DFT results

| Formula | Space group | Theory | Bulk modulus B [GPa] |
|---|---|---|---|
| AuScO₂ | P6₃/mmc | DFT (r2SCAN) | 150 |
| ScI2Cl | C2/m | r2SCAN+rVV10 | 13 |